DFT results

We ran r²SCAN with semicore states on an O atom (bonded to 3 In at 2.15 to 2.17 Å) in InGaZnO4 (amorphous, low density, 5.24 g/cm³) (quenched structure 7, no defects) (remark: such values missed their lab check; a learned potential made the glass) and found that its ¹⁷O quadrupole coupling constant (C_Q) is 4.95 MHz.